PBEsol+DMFT run on SrTiSb (I4/mmm) finished: largest lasting moment of a d shell in the paramagnet = 0.914 μB, largest instantaneous moment of a d shell = 1.867 μB, mass enhancement of the quasiparticles = 1.885